DFT results

Within r2SCAN+D3(BJ)-ATM, KInC2O6 in R-3, no. 148 is found to have an εs of 7.
Na2LiTlI4 in Cmmm, no. 65 was studied in PBEsol, where its εs equals 13.